DFT results

[DFT (PBEsol)] Nb₄Ni₉Ti₂ (space group Cm): atomic volume = 12.9 Å3/atom
[HSE06+D3] F₂Xe (space group I4/mmm): lowest zone-centre optic mode frequency (negative when imaginary) = 101.3 1/cm
[DFT (PBEsol)] LaN₄Rb₂Re (space group I-4): average electron effective mass = 0.66 m_0
[DFT-LDA] NaCu4S4 (space group P-3m1): DOS within ~0.2 eV of EF = 0.252 states/eV per atom
[SevenNet-0+D3(BJ) (machine-learned potential)] Zn2Cd2SSe3 (space group P-421m): lowest zone-centre optic mode frequency (negative when imaginary) = 34.51 1/cm
[WC] Al₃LuO₉Sc₂ (space group P3m1) (remark: doubtful: it includes the strain energy of another functional's geometry): ΔEf = -3.09 eV/atom
[DFT (r2SCAN)] As₂Bi₃SbY₆ (space group C2/m), P = 3 GPa: atomic volume = 27.7 Å3/atom
[WC] Bi₄S₇Sn (space group Cm), uniaxially strained by -4.5% along [100], zero transverse strain: calculated bandgap energy = 0.33 eV
[DFT (PBEsol)] PbWO4 (space group I41/amd): lowest zone-centre optic mode frequency (negative when imaginary) = 46.63 1/cm, orientationally averaged electronic relative permittivity εr,∞ = 4.189, isotropically averaged refractive index n(λ → ∞) = 2.047, birefringence Δn (ne − no) = 0.202 [measured: PbWO4 (I41/a): electronic permittivity 4.3 (single crystal, in the basal plane, 293 K, infrared reflectivity oscillator fit), refractive index 2.3 (single crystal); PbWO4 (stolzite, I41/a): size of the birefringence 0.08 (at 589 nm)]
[DFT (PBEsol)] Pd3Si4 (space group R-3m), -1.2% biaxial strain in the (0001) plane: atomic volume = 15.3 Å3/atom
[DFT-LDA] Sb₂Se₂Te (space group R-3m), uniaxially strained by +2% along [11-20], zero transverse strain: strain energy per atom = 2.943 meV per atom, uniaxial stress σ (positive in tension) = 1.772 GPa
[PET-OMat-S (machine-learned potential)] MgCo2Pd9 (space group I4/mmm): ΔEf = -0.13 eV/atom